First-principles data

Pt2Mo-type Ni2V | DFT (LDA) | D(E) averaged from about 0.2 eV below to about 0.2 eV above E_F 0.844 states/eV per atom | average Fermi velocity 3.533 10⁵ m/s
(100) orthorhombic P2W surface, film 9.5 angstroms in thickness | DFT (PBE) | D(E) averaged from about 0.2 eV below to about 0.2 eV above E_F 0.587 states/eV per atom
NiFe (R-3m) | DFT (LDA) | D(E) averaged from about 0.2 eV below to about 0.2 eV above E_F 1.204 states/eV per atom | average Fermi velocity 3.045 10⁵ m/s | spin polarization ratio near the Fermi energy -20.94 % | maximum spin magnetic moment on a single atom 2.137 μB [experimental value: Fe0.5Ni0.5 (alloy, Fm-3m): ordered moment = 2.6 μB (for Fe, neutron diffraction and magnetometry)]
CoCu2 (P-3m1), (0001) surface, 6.3 Å film | DFT (PBE) | D(E) averaged from about 0.2 eV below to about 0.2 eV above E_F 1.095 states/eV per atom | spin polarization ratio near the Fermi energy -67.32 % | maximum spin magnetic moment on a single atom 1.574 μB
(110) NiPtRu2 surface (P4mm, #99), film 9.5 angstroms in thickness | DFT (r2SCAN) | D(E) averaged from about 0.2 eV below to about 0.2 eV above E_F 1.217 states/eV per atom
PtNiAl2 (I4/mmm), (100) surface, 8.3 Å film | DFT (PBEsol) | D(E) averaged from about 0.2 eV below to about 0.2 eV above E_F 0.369 states/eV per atom
(0001) Co2Fe surface (P-3m1, #164), film 6.2 angstroms in thickness | DFT (PBE) | D(E) averaged from about 0.2 eV below to about 0.2 eV above E_F 1.126 states/eV per atom | spin polarization ratio near the Fermi energy -70.49 % | maximum spin magnetic moment on a single atom 2.519 μB
ε-TiH2 (I4/mmm), (101) surface, 7.6 Å film | DFT (PBE) | D(E) averaged from about 0.2 eV below to about 0.2 eV above E_F 0.514 states/eV per atom
Pd2Se2Te4Ti (P3m1, #156), nanosheet, layer count 1 | PBE+D3(BJ) | D(E) averaged from about 0.2 eV below to about 0.2 eV above E_F 0.537 states/eV per atom
ReSSe (P-3m1, #164), nanosheet, layer count 4 | r2SCAN+rVV10 | D(E) averaged from about 0.2 eV below to about 0.2 eV above E_F 0.616 states/eV per atom
(001) C54 Ge2Ti surface (Fddd, #70), film 11.0 angstroms in thickness | DFT (PBE) | D(E) averaged from about 0.2 eV below to about 0.2 eV above E_F 0.756 states/eV per atom
NbW4 (R-3m), (0001) surface, 9.3 Å film | DFT (PBE) | D(E) averaged from about 0.2 eV below to about 0.2 eV above E_F 0.794 states/eV per atom
fluorite-type CoSi2 (Fm-3m), (110) surface, 5.6 Å film | DFT (PBE) | D(E) averaged from about 0.2 eV below to about 0.2 eV above E_F 0.495 states/eV per atom
MnP-type NiSi | optB88-vdW | D(E) averaged from about 0.2 eV below to about 0.2 eV above E_F 0.296 states/eV per atom
(11-20) Au2MgPbSn2 surface (R3m, #160), film 4.6 angstroms in thickness | DFT (r2SCAN) (remark: doubtful) | D(E) averaged from about 0.2 eV below to about 0.2 eV above E_F 0.419 states/eV per atom
HfZrCN (P4/mmm) | DFT (PBE) | D(E) averaged from about 0.2 eV below to about 0.2 eV above E_F 0.237 states/eV per atom | average Fermi velocity 8.398 10⁵ m/s | G_VRH 182.1 GPa | isotropic Young's modulus in the Voigt–Reuss–Hill (VRH) scheme 438.0 GPa | elastic stiffness coefficient c11 480.7 GPa | elastic stiffness coefficient c12 146.1 GPa
NiSi2 (Fm-3m), (111) surface, 15.7 Å film | DFT (r2SCAN) | D(E) averaged from about 0.2 eV below to about 0.2 eV above E_F 0.302 states/eV per atom
(100) AlGa2Ta surface (I-4m2, #119), film 3.8 angstroms in thickness | DFT (PBE) | D(E) averaged from about 0.2 eV below to about 0.2 eV above E_F 0.602 states/eV per atom
(010) GeMoSi surface (Cmmm, #65), film 12.1 angstroms in thickness | DFT (PBEsol) | D(E) averaged from about 0.2 eV below to about 0.2 eV above E_F 0.410 states/eV per atom
In (I-43d), (001) surface, 7.3 Å film | DFT (PBEsol) (remark: doubtful) | D(E) averaged from about 0.2 eV below to about 0.2 eV above E_F 0.535 states/eV per atom
GeNi2Si (Pmc2_1, #26) | DFT (PBEsol) | D(E) averaged from about 0.2 eV below to about 0.2 eV above E_F 0.258 states/eV per atom
(001) NbSi6Ta2 surface (C222, #21), film 13.1 angstroms in thickness | DFT (PBEsol) | D(E) averaged from about 0.2 eV below to about 0.2 eV above E_F 0.655 states/eV per atom
K, (001) film, about 8 Å thick | rSCAN | D(E) averaged from about 0.2 eV below to about 0.2 eV above E_F 0.888 states/eV per atom
(11-20) N3TaW2 surface (P-6m2, #187), film 4.4 angstroms in thickness | DFT (PBE) | D(E) averaged from about 0.2 eV below to about 0.2 eV above E_F 0.715 states/eV per atom